Task: estimate the HSE06 result for a substitutional Re impurity at the Ga site in 3C-gallium phosphide (lowest-energy configuration for each charge state) (remark: a doubtful electronic state; it may have changed its form; not checked against measurements).
Answer: formation energy relative to the unstrained crystal at +2% biaxial strain in the (001) plane, most stable orientation, defect charge +1, Fermi energy at the valence band edge 116 meV